First-principles data

We ran DFT (r2SCAN) on wurtzite cadmium oxide (P6_3mc) and found that its incompressibility is 100 GPa. As measured, CdO (Fm-3m) has a bulk modulus of 140 GPa.
When Ba6Mg19Al4 (F-43m) is calculated with DFT (r2SCAN), the incompressibility is 29 GPa.
When PtCuAs4 (P2_1/c) is calculated with DFT (r2SCAN), the incompressibility is 115 GPa.
We ran DFT (r2SCAN) on CaBiZnVO6 (Pnma) and found that its incompressibility is 78 GPa.
We ran r2SCAN+rVV10 on Tl2ThTe3 (P2_1/m) and found that its incompressibility is 27 GPa.
When Li2PdZn (F-43m) is calculated with DFT (r2SCAN), the incompressibility is 68 GPa.
We ran DFT (r2SCAN) on Li5W3O11(OH) (P-1) and found that its incompressibility is 35 GPa.
When copper(II) hydrogen sulfate (Cu(HSO4)2) (P2_1/c) is calculated with r2SCAN+U+rVV10, the incompressibility is 31 GPa.
When CaMo2F14 (R-3) is calculated with r2SCAN+U+rVV10, the incompressibility is 20 GPa.
When Cu4Te3S (I-42m) is calculated with r2SCAN+rVV10, the incompressibility is 72 GPa.
When Ce6UO12 (R-3) is calculated with DFT (r2SCAN), the incompressibility is 141 GPa.
When ReCoNi2 (Cmcm) is calculated with DFT (r2SCAN), the incompressibility is 258 GPa.
We ran DFT (r2SCAN) on TaMoB2 (Amm2) and found that its incompressibility is 312 GPa.
When CaVSi2O6 (C2/c) is calculated with r2SCAN+U, the incompressibility is 117 GPa.
We ran r2SCAN+rVV10 on NiSnF8 (P-1) and found that its incompressibility is 37 GPa.
When Pb12Ti11TcO35F (P1) is calculated with DFT (r2SCAN), the incompressibility is 77 GPa.
When Ni2Mn5O12 (P2/m) is calculated with r2SCAN+U, the incompressibility is 97 GPa.
We ran DFT (r2SCAN) on Li2BeGeS4 (I-4) and found that its incompressibility is 52 GPa.
When Ba3Bi2Se6 (C2/m) is calculated with r2SCAN+rVV10, the incompressibility is 42 GPa.
We ran DFT (r2SCAN) on Ca2AuC8 (R-3m) and found that its incompressibility is 100 GPa.
We ran DFT (r2SCAN) on TlAl7W12O48 (P1) and found that its incompressibility is 36 GPa.
When magnesium bismuthate (Bi2MgO6) (I4/m) is calculated with DFT (r2SCAN), the incompressibility is 76 GPa.
We ran DFT (r2SCAN) on PtCu2Au5 (P4/mmm) and found that its incompressibility is 170 GPa.
When YFe3GaB (P6/mmm) is calculated with DFT (r2SCAN), the incompressibility is 130 GPa.
We ran r2SCAN+rVV10 on Bi2CdSe4 (Fd-3m) and found that its incompressibility is 56 GPa.
We ran r2SCAN+rVV10 on Sr2BeSi (P6_3/mmc) and found that its incompressibility is 31 GPa.
We ran DFT (r2SCAN) on Rh7Au5Be10 (R-3m) and found that its incompressibility is 179 GPa.
When Rb2Zn2ZrSeS4 (Cmcm) is calculated with DFT (r2SCAN), the incompressibility is 33 GPa.
We ran DFT (r2SCAN) on Ca6Zr7Tc(BO3)14 (R-3) and found that its incompressibility is 131 GPa.
We ran r2SCAN+rVV10 on cubic SrVO3 (Pm-3m) and found that its incompressibility is 203 GPa.
We ran r2SCAN+rVV10 on Sr4Al6O13 (I-43m) and found that its incompressibility is 94 GPa.
We ran DFT (r2SCAN) on RbTi5O8 (C2/m) and found that its incompressibility is 115 GPa.